clean TiN(100), O atom (bonded to C, and to Ti of the surface; O-C 1.23 Å, O-surface Ti 2.13 Å) of intact adsorbed tricarbonyl(1,3-cyclohexadiene)ruthenium, adsorption density 0.86 nm⁻² | PBEsol ΔSCF on r2SCAN+rVV10 geometries (remark: not checked against measurements) | core-level O 1s binding-energy shift (relative to O bonded to C in gaseous Ru(chd)(CO)3, after adding the adsorbate-free surface's work function) -4.31 eV
β-Ga2O3, Ag(Ga) defect, on Ga bonded to 6 O at 2.00 Å on average, magnetization 2 μB per cell at charge 0 and 1 μB per cell at charge -1 | DD-r2SCAN (remark: such values missed their lab check) | relaxation energy in charge state 0, from the equilibrium geometry of charge state -1 1.03 eV | S_HR in charge state 0, from the geometry of charge state -1 21 | effective phonon energy at charge 0, 0/-1 configuration coordinate 42 meV | relaxation energy in charge state -1, from the equilibrium geometry of charge state 0 1.08 eV | S_HR in charge state -1, from the geometry of charge state 0 25 | effective phonon energy at charge -1, 0/-1 configuration coordinate 38 meV
TiSi2 [Fddd], one He atom captured by the Ti monovacancy, He adjacent to 10 Si and 4 Ti | r2SCAN meta-GGA (remark: rough, from a coarse k-mesh) | defect relaxation volume 1.0 Å^3
(3-aminopropyl)triethoxysilane adsorbed on amorphous Si3N4 with 4.3 NH2 and 4.3 NH per nm², coverage 0.43 × 10¹⁴ cm⁻², molecular state | HSE06-D3//r2SCAN+rVV10 (remark: not checked against measurements; one small patch, and a learned potential made the glass; the surface is metastable, as it has a lower form; a bond of the surface opens) | E_slab+ads − E_slab − E_ads,free -1.22 eV
SiMe3(NHSiMe3) adsorbed on amorphous Al2O3 with 7.2 F per nm², coverage 0.45 × 10¹⁴ cm⁻², molecular state | HSE06-D3//r2SCAN+rVV10 (remark: not checked against measurements; one small patch, and a learned potential made the glass; the surface is metastable, as it has a lower form; a bond of the surface opens) | E_slab+ads − E_slab − E_ads,free -1.86 eV
rutile GeO2 [P42/mnm], Cu on Ge's site, in its lowest form at each charge | HSE06 hybrid DFT (remark: the supercell may bias an open shell's anisotropy; not checked against measurements) | hydrostatic strain-induced shift in formation energy for charge state q = -2 at ΔV/V = -1.5%, with E_F at the valence band maximum 194 meV | hydrostatic strain-induced shift in formation energy for charge state q = -2 at ΔV/V = +1.5%, with E_F at the valence band maximum -195 meV | E_form(ε_biax = +2%) − E_form(ε_biax = 0), (001) plane, q = -2, E_F = E_V -374 meV | change in defect formation energy at -1% strain under uniaxial stress along [100], charge state -2, Fermi level at the VBM 65 meV | change in defect formation energy at +1% strain under uniaxial stress along [100], charge state -2, Fermi level at the VBM -46 meV
gas-phase reaction Sn(NEt2)4 → SnH(NEt2)3 + EtN=CHMe | ωB97M-V//PBE0-D3(BJ) (remark: not checked against measurements) | one-step enthalpy of the transition state relative to the reactants at 298 K 214.6 kJ/mol | single-step Gibbs free energy barrier at 298 K and 1 bar 215 kJ/mol | single-step Gibbs free energy barrier at 500 K and 1 bar 216 kJ/mol | single-step Gibbs free energy barrier at 700 K and 1 bar 216 kJ/mol
gas-phase dissociation BMe3(NMe3) → BMe3 + NMe3 | PBE0-D3(BJ)//ωB97X-D3(BJ) (remark: not checked against measurements) | bond dissociation energy at 0 K 0.62 eV
amorphous InGaZnO4 surface with an OH density of 6.9 nm⁻², reaction O-H* + Ru(tmm)(CO)3 → O-Ru(CO)3(tmm·H)* (Ru(tmm)(CO)3 = tricarbonyl(trimethylenemethane)ruthenium) at a full inhibitor layer of butanethiol (bound by BuSH + OH* → C4H9S* + H2O; 5.2 per nm²), less one molecule per cell,, surface cell area 1.16 nm², p = 10 Pa | transition-state theory on r2SCAN+rVV10 (remark: not checked against measurements; a higher saddle may lie on the way; from a constrained structure, not a true saddle; one patch of a glass that a learned potential made; the slab has a lower form; with estimated vibrations) | log10 of the first-order pre-exponential factor for reaction of the adsorbed species in s⁻¹ at 250 °C 12.9 | decadic logarithm of the rate coefficient in s⁻¹ for reaction out of the adsorbed state at 250 °C -15.8
conversion of gas-phase Pt(PF3)4 to solid elemental platinum and 4 equiv of PF3 gas | r2SCAN+rVV10//rev-vdW-DF2 (remark: this method missed its lab check, putting depositions too far uphill) | E_elec(products) − E_elec(reactants) 2.51 eV | reaction free energy at 200 °C with each gas at 1 bar -0.03 eV | reaction free energy at 300 °C with each gas at 1 bar -0.50 eV | reaction free energy at 400 °C with each gas at 1 bar -0.97 eV
MgO [Fm-3m], O primary knock-on atom (PKA), PKA coordinated by 6 Mg, 184-atom supercell, 0 K, recoil direction [-0.38 0.53 1], 33° from the direction to a bonded neighbor, impact parameter 1.1 Å with the Mg atom 1.8 Å ahead | r2SCAN molecular dynamics (remark: this method missed its lab check in oxides) | minimum recoil energy to leave any persistent lattice defect 34.2 eV | TDE for Frenkel pair production (PKA or any other atom) 34.2 eV
α-cristobalite SiO2(101) with 4.9 single silanols per nm², reaction O-Si(nPr)Cl2* + H2O → O-Si(nPr)Cl(OH)* + HCl (co-reactant's ligand exchange; following O-H* + Si(nPr)Cl3 → O-Si(nPr)Cl2* + HCl; the grafted Si is bonded to one O of the surface), 1.63 nm² cell | RPBE//r2SCAN+rVV10 (remark: not checked against measurements) | adsorption energy before reaction (negative if bound) -0.19 eV | reaction energy from separated reactants to separated products -0.31 eV | reaction energy from separated reactants to separated products, best site found -0.22 eV | energy change from separated reactants to products still adsorbed on the surface -0.45 eV | E_des (product) 0.13 eV
antimony substituting for a single silicon atom 3.5 Å beneath the nickel-terminated (100) surface of delta-Ni2Si, lattice constants ordered b < a < c | BEEF-vdW on rescaled rev-vdW-DF2 geometries (remark: the same calculation in rev-vdW-DF2 missed its lab check on pure metals; the clean slab may be magnetic) | E_form(Sb_Si) with respect to SbH3(g) − 3/2 H2(g) and solid Si 0.47 eV
unsupported 6-cation-layer HfO2 (100) slab cleaved from the antipolar Pbca phase, hkl in the 10.0 × 5.2 × 5.0 Å cell setting, 2 NH3/26 Å² adsorbed on each face | r2SCAN+rVV10 (remark: not checked against measurements) | avg. cation Bader charge, cation layer no. 1 from surface, avg. of both faces 2.63 e | avg. cation Bader charge, cation layer no. 2 from surface, avg. of both faces 2.66 e | avg. cation Bader charge, cation layer no. 3 from surface, avg. of both faces 2.66 e
initially bare NiSi(010), in the setting Pnma, whose b is the shortest axis, after adsorbing 14.2 Cl per nm², removal of one surface atom as NiCl2(g), 1.13 nm² cell | r2SCAN+rVV10 (remark: not checked against measurements; a rebuilt layer, which a real surface needn't reach; an upper bound; the starting surface has a lower form) | removal energy at the easiest site found, with any ligands taken from the surface 3.05 eV
alpha-BeO, F(O) defect, each chemical potential set to the energy per atom of the pure element | rev-vdW-DF2 with HSE06 band edges (remark: not checked against measurements) | defect formation energy with E_F halfway between the VBM and CBM 1.68 eV | ground-state defect charge for E_F − E_V = E_g/2 1 e
vacancy-compensated Ca-doped zinc-blende GaN (12.5% of cation sites substituted, 4.17% of N sites vacant), σ = 0, single SQS configuration, Ga42Ca6N46 | r2SCAN+rVV10 | average effective coordination number of Ga 3.8 | mean bond length of gallium atoms 1.943 Å | average effective coordination number of Ca 3.5 | mean bond length of calcium atoms 2.270 Å | average effective coordination number of N 3.7 | mean bond length of nitrogen atoms 1.952 Å
4H-SiC [P63mc], interstitial Si, 4H polytype, charge 0, Cs symmetry, local vibrational mode: the 2nd highest of 4 found about its light atoms, mainly a stretch of Si-Si, in a phonon gap | RPBE at r2SCAN's lattice (remark: its lab check passed, but had no case like this; further local modes may be missing) | harmonic vibrational frequency 703 cm-1
rutile-phase TiO2 with 1 substitutional Ge on the Ti sublattice per 8-formula-unit supercell, C2/m phase in a (110) film, misfit strain u_m = -2%, referred to ideal rutile axes a ≤ b | DFT-LDA (remark: the same calculation in r2SCAN+rVV10 missed its lab check; for one orientation of the dopants; r2SCAN+rVV10 missed a lab check of how strain shifts anatase's soft mode; undoped rutile TiO2 comes out much too soft) | ω_soft (E ∥ a) 79 cm-1 | soft-mode wavenumber along b 79 cm-1 | soft-mode frequency ω_s in the c direction 233 cm-1 | relative contribution of the soft mode to the lattice dielectric constant along a 0.12 | relative weight of the soft mode in the phonon part of the permittivity (E ∥ b) 0.12 | Δε_soft/ε_ion along c 0.21
Si-Si bond cleavage in Si(OH)3-SiH2OH (a cluster model of silicon) by HF in aqueous solution, explicit solvation by 3 further H2O, 1 mol dm⁻³ etchant, by an associative mechanism | ωB97M-V/SMD//B3LYP-D4 (remark: this method missed its lab check; the change with temperature is unreliable) | effective activation Gibbs energy at 80 °C (maximum rise above the lowest preceding minimum, reactants included) 90.4 kJ/mol | log₁₀(k_TST/s⁻¹) per bond (80 °C, [etchant] = 1 M) -0.5
adsorbate-free anatase TiO2(101), etch step *TiBr + HBr(g) → *TiBr-Br + H (on 1 O) (HBr splitting its H-Br bond; once the site has reacted with 1 HBr), simulation box with 1.16 nm² in-plane area | rev-vdW-DF2//r2SCAN+rVV10 (remark: not checked against measurements) | reactant adsorption energy (negative if bound) -0.65 eV
the gas-phase dissociative ionization e⁻ + SiF3(OPh) → SiF2(OPh) + F⁺ + 2 e⁻ | PBE0-D3(BJ)//ωB97X-D3(BJ) (remark: not checked against measurements) | reaction threshold energy from thermochemistry at 0 K 24.17 eV
clean Mo(110), reaction C5H7O2* + H2 → Hacac + H* at a full inhibitor layer of acetylacetone (enol) (bound by Hacac → C5H7O2* + ½ H2; 3.3 per nm²), surface cell area 1.54 nm², p = 10 Pa | transition-state theory on rev-vdW-DF2//r2SCAN+rVV10 (remark: r2SCAN+rVV10 missed its lab check on layers' densities and losses) | Arrhenius activation energy for reaction from the adsorbed state (250 °C) 0.74 eV | decadic logarithm of the rate coefficient in s⁻¹ for reaction out of the adsorbed state at 250 °C 2.2 | log10 of the reverse rate constant in s⁻¹ at 250 °C 11.3 | log10 of the reactive sticking coefficient at 250 °C -10.0
Ru [P6_3/mmc], free-standing (10-10) slab, 3.05 nm thick,, 26-atomic-layer slab, both surfaces Ru-terminated and cut 0.78 Å above the next layer, T = 300 K, transport along [1-210], projected onto atomic spheres | r2SCAN meta-GGA (remark: magnetic here, unlike the bulk, perhaps spuriously; functionals differ widely on its moments) | G_layer/G_total (ballistic, layer 1 from the top) 5.2 % | G_layer/G_total (ballistic, layer 2 from the top) 4.9 % | G_layer/G_total (ballistic, layer 3 from the top) 4.3 % | G_layer/G_total (ballistic, layer 4 from the top) 3.6 % | G_layer/G_total (ballistic, layer 5 from the top) 3.7 % | G_layer/G_total (ballistic, layer 6 from the top) 3.9 %
gaseous Sc(OH)3, name: trihydroxoscandium | ωB97X-D3(BJ) | zero-point energy 1.019 eV | lowest vibrational frequency in the harmonic approximation 111 cm-1 | highest harmonic frequency ω_max 4017 cm-1
the gas-phase ion-pair formation e⁻ + Zn(OEt) → Zn⁺ + OEt⁻ + e⁻ | B2GP-PLYP-D3(BJ)//ωB97X-D3(BJ) (remark: not checked against measurements) | reaction threshold energy from thermochemistry at 0 K 8.89 eV
ZrO2:Ca (3.12 cat%) in the monoclinic P21/c phase with compensating V_O on 1.56% of sites, lattice-matched to the polar phase's (001) plane under +2% biaxial strain, own minimum-energy orientation, cation disorder from a single Zr31CaO63 SQS | DFT-LDA (remark: not checked against measurements) | ⟨ε^S⟩, static relative permittivity 19.0 | static permittivity normal to the film at fixed strain, with its long axis in the film's plane and its twofold axis in the film's plane 21.4 | average high-frequency dielectric constant ε_∞ 5.19 | minimum principal value of the static relative permittivity tensor at fixed strain 16.1 | intermediate principal static dielectric constant at constant strain 19.5 | highest principal static k value at fixed strain 21.4
interstitial Cl in amorphous In-Ga-Zn oxide (In:Ga:Zn = 1:3:2), mean over sites, Fermi level at the conduction band minimum, against ½Cl2 | DD-PBE0 (remark: a learned potential made the glass; not checked against measurements) | formation energy of the defect in the -1 charge state -1.45 eV
bilayer of MoSSe (S-Mo-Se from the bottom) midway between AbA BaB and AbA CbC stacking, anion positions in capital letters, lowest atomic plane first | HSE06-D3(BJ) on r2SCAN+rVV10 geometries (remark: not checked against measurements) | electrostatic potential offset between vacuum plateaus (top minus bottom) 1498.9 mV
Zn/Ti co-substituted wurtzite GaN with cation-site fractions of 12.5% Zn and 12.5% Ti, σ = 0, single SQS configuration, Ga36Zn6Ti6N48 | DFT-LDA (remark: not checked against measurements) | clamped static relative permittivity perpendicular to the c axis 11.27 | static dielectric constant along c at fixed strain 13.34
near-interface As dangling-bond trap with Al, Ga and In back bonds (one of each) for Al2O3 on As-terminated In0.5Ga0.5As(001), 1.1 Å into the In0.5Ga0.5As from interface 1, the upper As-terminated (001) face of In0.5Ga0.5As against Al2O3, total charge 0, reaction: among the atoms of As• + H2O, a step that breaks O-H and forms As-H | LC-ωPBE (remark: one path at one site in one model; a more direct path may be much lower; may include a change elsewhere in the stack; not checked against measurements) | saddle-point energy relative to the neutral dangling bond and H2O at infinite separation -0.16 eV
pair of neutral Be and Mg atoms in vacuum, best candidate found for the electronic ground state | scalar-relativistic r2SCAN | energy of the highest occupied orbital at an internuclear distance of 0.25 Å -6.33 eV | energy of the highest occupied orbital at an internuclear distance of 0.3 Å -6.57 eV | energy of the highest occupied orbital at an internuclear distance of 0.35 Å -4.74 eV | energy of the highest occupied orbital at an internuclear distance of 0.4 Å -4.50 eV | energy of the highest occupied orbital at an internuclear distance of 0.45 Å -4.54 eV | energy of the highest occupied orbital at an internuclear distance of 0.5 Å -4.57 eV